Formula, Symmetry, Case, experimental value, Functional, Remark, Calculated E_gap [eV]
Hf3Sb, I-4, "(110) surface, 15.7 Å film", -, PBEsol, -, 0.0
orthorhombic Pd2Y7Se2, "Imm2, no. 44", "(010) facet, 15.2 Å thin film", -, r2SCAN, -, 0.0
monoclinic Ag3Au2, "C2/m, no. 12", "(001) facet, 13.6 Å thin film", -, vdW-DF-cx, -, 0.0
orthorhombic RuW5Ta6, "Immm, no. 71", -, -, PBEsol, -, 0.0
LiBaBiCl6, P312, -, -, DD-r²SCANH, -, 6.1
GdZnAsO, P4/nmm, -, -, HSE06, -, 1.8
orthorhombic Al2GaPdRh2Hf3, "Amm2, no. 38", "(010) facet, 6.2 Å thin film", -, HSE06, -, 0.0
monoclinic AuKC2, "C2/m, no. 12", -, -, revPBE0, -, 3.6
Sn2PtSe6, P-31m, "sheet, 1 layer", -, HSEsol, -, 2.1
Th2NSbO, -, "slab model of the (100) surface, thickness of about 10 Å, with substitution of the outermost Th by Zr", -, HISS, -, 0.0
monoclinic Al6AsSb5, "C2, no. 5", "(100) facet, 6.4 Å thin film", -, HSE12, -, 0.9
CoSI, C2/m, -, -, HSE06, -, 1.4
rhombohedral ZrHfCS, "R3m, no. 160", -, -, HSE06, -, 0.0
rhombohedral RbBrF6, "R-3m, no. 166", -, -, SCAN, -, 4.4
tetragonal TaCaGe, "P4/nmm, no. 129", "(101) facet, 14.3 Å thin film", -, HSE06, -, 0.0
SrSbS2I, P21/m, "(110) surface, 4.2 Å film", -, r2SCAN, -, 2.5
tetragonal Pd5HfSc4, "P4/mmm, no. 123", "(101) facet, 12.8 Å thin film", -, r2SCAN, -, 0.0
BaPtO3, P63mc, -, -, GW (G₀W₀@PBEsol), -, 3.6
monoclinic Sn3AsTe2, "C2/m, no. 12", -, -, HSE06, -, 0.0
tetragonal ZnIr3Fe2, "P4/mmm, no. 123", "(101) facet, 7.8 Å thin film", -, r2SCAN, -, 0.0
perovskite TiGdO3, -, "(001) facet, 8.0 Å thin film", -, PBEsol+DMFT, 4f levels left out, 0.0
orthorhombic GaPdMg, "Pnma, no. 62", "(100) facet, 5.8 Å thin film", -, HSEsol, -, 0.0
monoclinic AlAu6Pd2, "C2/m, no. 12", "(110) facet, 5.8 Å thin film", -, HSE06, -, 0.0
rhombohedral NiCo3Ir, "R3m, no. 160", "(11-20) facet, 7.7 Å thin film", -, PBEsol, -, 0.0
cubic MoNaF6, "Fm-3m, no. 225", "(001) facet, 4.2 Å thin film", -, HSE06, -, 2.4
tetragonal Cu4NiPt4, "I4/mmm, no. 139", -, -, HSE06, -, 0.0
hexagonal GaNiV, "P-6m2, no. 187", -, -, HSE03, -, 0.0
rhombohedral Po, "R-3m, no. 166", -, "band gap 0 eV (β, simple rhombohedral, metallic, no gap)", HSE06, -, 0.0
orthorhombic Pd6Sc3LuY2, "Immm, no. 71", -, -, PBEsol, -, 0.0
tetragonal Al2AsBi, "I-42d, no. 122", "(110) facet, 4.3 Å thin film", -, HSE06, -, 2.1
monoclinic Ba2SiSe4, "P21/m, no. 11", -, -, LDA, -, 2.2
Nb3Ru4Cu, I4/mmm, "(100) surface, 11.0 Å film", -, PBEsol, -, 0.0